Calculated properties

Within DFT (r2SCAN), RuGa2Sr6O12 (space group C2/m, #12) is found to have a hole mass (at 4° from the normal to the bc plane) of 14 m_e, a hole mass (along b) of 16 m_e and a hole mass (at 4° from c) of 19 m_e.
FrHS3 (space group P21, #4) was studied in r2SCAN+rVV10, where its hole mass (along a) equals 1.3 m_e and its hole mass (along b) equals 8.2 m_e.
Within r2SCAN+rVV10, C8H7NO3S (space group P21/m, #11) is found to have a hole mass (along b) of 3.5 m_e, a hole mass (normal to the ab plane) of 6.2 m_e and a hole mass (along a) of 18 m_e.
Within DFT (r2SCAN), MnCeNa2Se4 (space group P2/m, #10) is found to have a hole mass (along b) of 0.71 m_e and a hole mass (along [101]) of 1.1 m_e.
Nb3Cs2O5Cl7 (space group C2/c, #15) was studied in r2SCAN+rVV10, where its hole mass (along b) equals 3.7 m_e and its hole mass (at 3° from c) equals 5.7 m_e.
RuK2Rb2O4 (space group C2/m, #12) was studied in DFT (r2SCAN), where its hole mass (at 16° from [101]) equals 42 m_e.
Within r2SCAN+rVV10, GdCl4 (space group C2/m, #12) is found to have a hole mass (at 3° from a) of 5.0 m_e and a hole mass (along b) of 38 m_e.
In3NbCs7As5 (space group P-1, #2) was studied in r2SCAN+rVV10, where its hole mass (at 4° from [11−1]) equals 1.6 m_e, its hole mass (at 21° from [1−10]) equals 4.1 m_e and its hole mass (at 17° from [011]) equals 12 m_e.
Within DFT (r2SCAN), CuAcIO6 (space group C2, #5) is found to have a hole mass (along b) of 4.5 m_e, a hole mass (at 14° from a) of 12 m_e and a hole mass (at 14° from the normal to the ab plane) of 50 m_e.
Within r2SCAN+U+rVV10, TiKCl3 (space group P1, #1) is found to have a hole mass (along a) of 6.7 m_e.
SnPaLiS4 (space group Imma, #74) was studied in r2SCAN+rVV10, where its hole mass (along c) equals 0.56 m_e, its hole mass (along a) equals 1.1 m_e and its hole mass (along b) equals 2.4 m_e.
plutonium(IV) selenite (space group P21/c, #14) was studied in DFT (r2SCAN), where its hole mass (along b) equals 6.2 m_e, its hole mass (at 5° from the normal to the ab plane) equals 7.6 m_e and its hole mass (at 5° from a) equals 17 m_e.
C2H8AsNO3 (space group P21, #4) was studied in r2SCAN+rVV10, where its hole mass (along a) equals 1.5 m_e, its hole mass (along b) equals 19 m_e and its hole mass (along c) equals 21 m_e.
Within DFT (r2SCAN), Ag5KCl6 (space group C2/m, #12) is found to have a hole mass (at 7° from [10−1]) of 1.0 m_e, a hole mass (at 7° from [101]) of 2.6 m_e and a hole mass (along b) of 3.5 m_e.
Within r2SCAN+rVV10, CsBe2SbCl8 (space group R-3) is found to have a hole mass (in the ab plane) of 3.0 m_e and a hole mass (along c) of 3.1 m_e.
Ce3O4Br (space group Cmcm, #63) was studied in r2SCAN+U, where its hole mass (along c) equals 13 m_e and its hole mass (along a) equals 15 m_e.
Pt3V2S8 (space group Pbam) was studied in DFT (r2SCAN), where its hole mass (along c) equals 0.80 m_e, its hole mass (along a) equals 1.6 m_e and its hole mass (along b) equals 2.3 m_e.
barium hafnium sulfide (space group C2/m, #12) was studied in r2SCAN+rVV10, where its hole mass (along b) equals 0.31 m_e, its hole mass (at 13° from a) equals 1.5 m_e and its hole mass (at 13° from the normal to the ab plane) equals 5.6 m_e.
Within DFT (r2SCAN), Bi2Y2O7 (space group Cm, #8) is found to have a hole mass (at 20° from [101]) of 2.6 m_e, a hole mass (along b) of 3.2 m_e and a hole mass (along [10−1]) of 4.7 m_e.
Within r2SCAN+rVV10, diphosphorus trisulfide (space group Pmn21, #31) is found to have a hole mass (along b) of 1.6 m_e, a hole mass (along c) of 2.4 m_e and a hole mass (along a) of 4.1 m_e.
Within DFT (r2SCAN), CrLi9N5 (space group P-1, #2) is found to have a hole mass (at 6° from b) of 2.7 m_e and a hole mass (at 6° from c) of 19 m_e.
Within DFT (r2SCAN), Sr2LaF8 (space group Immm) is found to have a hole mass (along a) of 5.0 m_e and a hole mass (along b) of 6.2 m_e.
C9H9N3O6 (space group P-1) was studied in r2SCAN+rVV10, where its hole mass (at 3° from a) equals 4.3 m_e and its hole mass (at 15° from c) equals 24 m_e.
SrRh2P4O14 (space group P-1, #2) was studied in DFT (r2SCAN), where its hole mass (at 9° from [11−1]) equals 1.7 m_e, its hole mass (at 6° from a) equals 3.0 m_e and its hole mass (at 14° from [111]) equals 35 m_e.